Crystal & Symmetry & Case & Functional & Remark & Result \\
\hline
wurtzite GaN & P63mc & In on Ga's site next to interstitial F, in its lowest form at each charge & DD-r2SCAN & not checked against measurements & lowest principal value of the elastic dipole (positive if it expands the crystal) (charge -1, Fermi level at the valence band top) 18.1 eV; middle principal value of the elastic dipole (positive if it expands the crystal) (charge -1, Fermi level at the valence band top) 19.4 eV; highest principal value of the elastic dipole (positive if it expands the crystal) (charge -1, Fermi level at the valence band top) 20.5 eV \\
zinc-blende GaAs & - & interstitial carbon, lowest-energy configuration for each charge state & DD-r2SCAN & - & lowest principal value of the elastic dipole (positive if it expands the crystal) (charge +1, Fermi level at the valence band top) -2.3 eV; middle principal value of the elastic dipole (positive if it expands the crystal) (charge +1, Fermi level at the valence band top) 7.7 eV; highest principal value of the elastic dipole (positive if it expands the crystal) (charge +1, Fermi level at the valence band top) 15.7 eV \\
rock-salt ZrN & - & vacancy-platinum pair (v_Zr–Pt_Zr), at the global minimum of its migration energy profile & DFT (r2SCAN) & not checked against measurements & lowest principal value of the elastic dipole (positive if it expands the crystal) 4.8 eV; middle principal value of the elastic dipole (positive if it expands the crystal) 4.8 eV; highest principal value of the elastic dipole (positive if it expands the crystal) 5.2 eV \\
hafnon (HfSiO4) & - & hydrogen-yttrium pair (H_i–Y_Hf), lowest-energy configuration for each charge state & DFT (r2SCAN) & the pair may not be bound; not checked against measurements & lowest principal value of the elastic dipole (positive if it expands the crystal) (charge -2, Fermi level at the valence band top) 11.8 eV; middle principal value of the elastic dipole (positive if it expands the crystal) (charge -2, Fermi level at the valence band top) 18.8 eV; highest principal value of the elastic dipole (positive if it expands the crystal) (charge -2, Fermi level at the valence band top) 26.4 eV \\
diamond-cubic Ge & - & nitrogen-indium pair (N_Ge–In_Ge), lowest-energy configuration for each charge state & hybrid DFT (HSE06) & - & lowest principal value of the elastic dipole (positive if it expands the crystal) (charge -1, Fermi level at the valence band top) -6.7 eV; middle principal value of the elastic dipole (positive if it expands the crystal) (charge -1, Fermi level at the valence band top) -4.9 eV; highest principal value of the elastic dipole (positive if it expands the crystal) (charge -1, Fermi level at the valence band top) -4.9 eV \\
m-HfO2 & - & vacancy-yttrium pair (v_O–Y_Hf), lowest-energy configuration for each charge state & DFT (r2SCAN) & the supercell may bias an open shell's anisotropy; not checked against measurements & lowest principal value of the elastic dipole (positive if it expands the crystal) (charge 0) 4.1 eV; middle principal value of the elastic dipole (positive if it expands the crystal) (charge 0) 4.9 eV; highest principal value of the elastic dipole (positive if it expands the crystal) (charge 0) 8.6 eV \\
rutile SnO2 & - & interstitial vanadium, at the global minimum of its migration energy profile & hybrid DFT (HSE06) & the supercell may bias an open shell's anisotropy; not checked against measurements & lowest principal value of the elastic dipole (positive if it expands the crystal) (charge +4, Fermi level at the valence band top) 11.3 eV; middle principal value of the elastic dipole (positive if it expands the crystal) (charge +4, Fermi level at the valence band top) 11.4 eV; highest principal value of the elastic dipole (positive if it expands the crystal) (charge +4, Fermi level at the valence band top) 21.0 eV \\
α-quartz SiO2 & P3_221, No. 154 & lithium-carbon pair (Li_i–C_O), lowest-energy configuration for each charge state & DD-r2SCAN & not checked against measurements & lowest principal value of the elastic dipole (positive if it expands the crystal) (charge -1, Fermi level at the valence band top) -1.8 eV; middle principal value of the elastic dipole (positive if it expands the crystal) (charge -1, Fermi level at the valence band top) 4.7 eV; highest principal value of the elastic dipole (positive if it expands the crystal) (charge -1, Fermi level at the valence band top) 6.5 eV \\
diamond cubic Si & Fd-3m & Au on Si's site next to Te on Si's site, in its lowest form at each charge & DFT (r2SCAN) & - & lowest principal value of the elastic dipole (positive if it expands the crystal) (charge -1, Fermi level at the valence band top) 8.7 eV; middle principal value of the elastic dipole (positive if it expands the crystal) (charge -1, Fermi level at the valence band top) 10.2 eV; highest principal value of the elastic dipole (positive if it expands the crystal) (charge -1, Fermi level at the valence band top) 10.2 eV \\
zinc-blende ZnS & - & vacancy-silicon pair (v_Zn–Si_Zn), at the global minimum of its migration energy profile & hybrid DFT (HSE06) & not checked against measurements & lowest principal value of the elastic dipole (positive if it expands the crystal) (charge 0) -4.5 eV; middle principal value of the elastic dipole (positive if it expands the crystal) (charge 0) -4.5 eV; highest principal value of the elastic dipole (positive if it expands the crystal) (charge 0) -2.5 eV \\
CuAu-type InGaAs2 & - & vacancy-tin pair (v_In–Sn_In), atomically ordered alloy, global-minimum geometry for each charge state q & hybrid DFT (HSE06) & the spin is unsure; not checked against measurements & lowest principal value of the elastic dipole (positive if it expands the crystal) (charge 0) -12.5 eV; middle principal value of the elastic dipole (positive if it expands the crystal) (charge 0) -8.3 eV; highest principal value of the elastic dipole (positive if it expands the crystal) (charge 0) -4.6 eV \\
C-type Y2O3 & - & interstitial antimony, at the global minimum of its migration energy profile & DFT-PBEsol & a rival form or path lies close; not checked against measurements & lowest principal value of the elastic dipole (positive if it expands the crystal) (charge -1, Fermi level at the valence band top) 12.7 eV; middle principal value of the elastic dipole (positive if it expands the crystal) (charge -1, Fermi level at the valence band top) 29.4 eV; highest principal value of the elastic dipole (positive if it expands the crystal) (charge -1, Fermi level at the valence band top) 33.7 eV \\
bromellite (BeO) & - & interstitial gallium, at the global minimum of its migration energy profile & hybrid DFT (HSE06) & not checked against measurements & lowest principal value of the elastic dipole (positive if it expands the crystal) (charge +3, Fermi level at the valence band top) 16.5 eV; middle principal value of the elastic dipole (positive if it expands the crystal) (charge +3, Fermi level at the valence band top) 18.9 eV; highest principal value of the elastic dipole (positive if it expands the crystal) (charge +3, Fermi level at the valence band top) 35.8 eV \\
diamond (C) & - & silicon-aluminum pair (Si_C–Al_C), lowest-energy configuration for each charge state & DFT (r2SCAN) & the pair may not be bound & lowest principal value of the elastic dipole (positive if it expands the crystal) (charge -1, Fermi level at the valence band top) 49.4 eV; middle principal value of the elastic dipole (positive if it expands the crystal) (charge -1, Fermi level at the valence band top) 58.7 eV; highest principal value of the elastic dipole (positive if it expands the crystal) (charge -1, Fermi level at the valence band top) 58.7 eV \\
4H-SiC & - & hydrogen-magnesium pair (H_i–Mg_Si), lowest-energy configuration for each charge state & hybrid DFT (HSE06) & not checked against measurements & lowest principal value of the elastic dipole (positive if it expands the crystal) (charge +1, Fermi level at the valence band top) 8.4 eV; middle principal value of the elastic dipole (positive if it expands the crystal) (charge +1, Fermi level at the valence band top) 15.2 eV; highest principal value of the elastic dipole (positive if it expands the crystal) (charge +1, Fermi level at the valence band top) 16.1 eV \\
cubic Sc2O3 & Ia-3 & interstitial Ar, in the lowest form on its migration path & DFT-PBEsol & not checked against measurements & lowest principal value of the elastic dipole (positive if it expands the crystal) (charge 0) 10.1 eV; middle principal value of the elastic dipole (positive if it expands the crystal) (charge 0) 27.2 eV; highest principal value of the elastic dipole (positive if it expands the crystal) (charge 0) 27.2 eV \\